Calculated properties

compound; system; functional; remark; result
elementary step Ru(C₆H₆)* + * → Ru* + C₆H₆* on Ru(101̄1); -; harmonic transition-state theory on r2SCAN+rVV10//rev-vdW-DF2; "the same calculation in rev-vdW-DF2 missed its lab check on barriers; an adsorbate's ring lies on the surface, and has nearly left its metal; an earlier saddle may be higher"; "lg(k_fwd/s⁻¹) at 200 °C 10.2; lg(k_fwd/s⁻¹) at 300 °C 10.7; lg(k_fwd/s⁻¹) at 400 °C 11.1"
CH₃OH* dissociation into CH₃O* + H* on the Rh(111) surface at an acac coverage of 1.9 nm⁻²; 1.57 nm² cell, acac: acetylacetonate; harmonic transition-state theory on optB88-vdW//rev-vdW-DF2; "the same calculation in rev-vdW-DF2 missed its lab check on clean surfaces' barriers; the barrier may be too high, as the path starts above the reactants' lowest state"; "lg(k_fwd/s⁻¹) at 200 °C 3.5; lg(k_fwd/s⁻¹) at 300 °C 5.2; lg(k_fwd/s⁻¹) at 400 °C 6.5; log10 of the reverse rate constant in s⁻¹ at 300 °C, per site at unit coverages 5.7"
the reaction CH3CHCH2* → CH2CHCH2* + H* on Ir(211) precovered with 7.3 CO per nm²; 1.09 nm² cell; harmonic transition-state theory on RPBE//rev-vdW-DF2; "the layer rearranges into a higher form than its reference, and a lower one may exist; the layer has a lower arrangement that the search missed; the barrier may be too high, as the path starts above the reactants' lowest state"; "lg(k_fwd/s⁻¹) at 200 °C 7.2; lg(k_fwd/s⁻¹) at 300 °C 8.1; lg(k_fwd/s⁻¹) at 400 °C 8.8"
deligation of acetylacetonate, Al(acac)I2* → AlI₂* + acac*, on Al-terminated NiAl(100); acac: acetylacetonate; harmonic transition-state theory on rev-vdW-DF2; "this method missed its lab check on barriers; a lower path, on which other bonds change too, may exist; only an estimate, as no saddle converged"; "lg(k_fwd/s⁻¹) at 200 °C 4.9; lg(k_fwd/s⁻¹) at 300 °C 6.4; lg(k_fwd/s⁻¹) at 400 °C 7.4; log10 of the probability of reaction per surface impingement from the gas at 300 °C 0.0"